{"compound": "Sc2GeS4", "space_group": "C2/m, monoclinic", "method": "DFT-r2SCAN", "remark": "doubtful", "effective mass of electrons [mₑ]": 0.72}
{"compound": "Sn2ZrF8", "space_group": "C2/m", "method": "rVV10", "remark": "doubtful", "effective mass of electrons [mₑ]": 1.20}
{"compound": "AgMgBO3", "space_group": "P-1, triclinic", "method": "DFT-PBEsol", "effective mass of electrons [mₑ]": 0.50}
{"compound": "Be4S3O", "space_group": "Amm2, orthorhombic", "method": "r2SCAN+rVV10", "effective mass of electrons [mₑ]": 0.54}
{"compound": "Na2PbGeSe4", "space_group": "Cm", "method": "DFT-r2SCAN", "effective mass of electrons [mₑ]": 0.37}
{"compound": "SnSi6C7", "space_group": "I-4m2", "method": "DFT-PBEsol", "remark": "doubtful", "effective mass of electrons [mₑ]": 0.35}
{"compound": "CsK4CuO2Se", "space_group": "P4/mmm, tetragonal", "method": "mBEEF", "effective mass of electrons [mₑ]": 0.80}
{"compound": "CsKNaLuF6", "space_group": "I-4, tetragonal", "method": "r2SCAN+SOC", "effective mass of electrons [mₑ]": 0.51}